DFT results

an amorphous Mg0.8La0.2O1.1/GaN stack was studied in dielectric-dependent PBE0 (remark: a learned potential made the glass), where its theoretical forbidden gap width of the dielectric equals 5.429 eV. an amorphous Si0.8La0.2O1.9/GaN stack was studied in dielectric-dependent PBE0 (remark: a learned potential made the glass), where its theoretical forbidden gap width of the dielectric equals 8.170 eV. Within dielectric-dependent PBE0, an amorphous Si0.6Al0.4O0.4N0.93/4H-SiC stack (remark: a learned potential made the glass) is found to have a theoretical forbidden gap width of the dielectric of 5.060 eV. Within dielectric-dependent PBE0, an amorphous ZrO2/InAs stack (remark: a learned potential made the glass; this method failed its lab check) is found to have a theoretical forbidden gap width of the dielectric of 5.448 eV.